Simulation summary

Compound & System & Theory & Remark & Result \\
\hline
otherwise clean InN(10-10) surface & reaction C2H5* → H* + C2H4(g) (β-hydride elimination; the group's β H atom goes to a surface N atom that is three or more bonds from its site) at two bonded surface atoms (In-C2H5 and N-H), 1.61 nm² cell & RPBE//r2SCAN+rVV10 & not checked against measurements & overall reaction energy, products separated -0.01 eV; reaction energy ΔE before by-product desorption, products adsorbed -0.01 eV; desorption energy E_des (gaseous product) 0.00 eV \\
step in which adsorbed cyclo[C(CH3)(SiCl3)CHCHCHCH] gives up Cl to the Si-terminated ZrSi2(021) surface (axes c < a < b), leaving cyclo[C(CH3)(SiCl2)CHCHCHCH]* & - & optB88-vdW//rev-vdW-DF2 & not checked against measurements & energy of reaction with all species adsorbed separately -1.08 eV \\
splitting of SiH3CH3* into CH3* and SiH3* on the silicon-terminated (111) face of NiSi2 already carrying 15.6 adsorbed nickel atoms per square nanometer & 1.15 nm² cell & rev-vdW-DF2 & not checked against measurements & energy of reaction with all species adsorbed separately 0.25 eV \\
amorphous Si3N4 surface with 4.3 F/nm² and 4.3 NH/nm² & etch step (*N)2(*NH)SiF + HF(g) + HF(g) → (*N)(*NH)SiF2 + *NH + HF(g) (HF breaking the Si-N back bond (to *N), with a second HF as the proton's relay), at the Si that starts bonded to F at 1.59, N at 1.69, N at 1.80 and N at 1.84 Å, whose 1.80 Å bond breaks, 1.16 nm² cell & RPBE//r2SCAN+rVV10 & not checked against measurements; its edge-sharing tetrahedra may be unusually reactive; one patch of a glass that a learned potential made; one site of one small amorphous model; the surface is metastable, as it has a lower form & reaction energy ΔE_r (free reactants to adsorbed products, desorption excluded) 0.04 eV \\
transfer of a N(CH3)2 ligand from adsorbed Al(N(CH3)2)2(EtCp) to the Al-terminated Ni2Al3(10-11) surface, leaving Al(N(CH3)2)(EtCp)* & - & rev-vdW-DF2 & this method puts whole depositions too far uphill; an adsorbate's ring lies on the surface, and has nearly left its metal & energy of reaction with all species adsorbed separately -0.22 eV \\
fluorine-terminated silicon (110) with one Si-F bond per top-layer atom & etch step (*Si)(*SiF)2SiF + F2(g) → (*SiF)2SiF2 + *SiF (F2 breaking the Si-Si back bond), 1.25 nm² cell & RPBE//r2SCAN+rVV10 & not checked against measurements & energy change on forming the product from the separated reactants -6.44 eV \\
reaction Al(dmap)Cl2* → AlCl2* + dmap* on Al/Cu-terminated θ-CuAl2(101) & dmap: 1-dimethylamino-2-propoxide & optB88-vdW//rev-vdW-DF2 & this method puts whole depositions too far uphill & energy of reaction with all species adsorbed separately 0.59 eV \\
reaction Si3H8* → SiH3SiH2SiH2* + H* on Si-terminated tetragonal MoSi2(112) precovered with 3.6 (Cp) per nm² & 1.65 nm² cell & rev-vdW-DF2 & not checked against measurements; the layer rearranges into a higher form than its reference, and a lower one may exist; the search may have missed a lower arrangement of the layer & energy of reaction with all species adsorbed separately -0.04 eV \\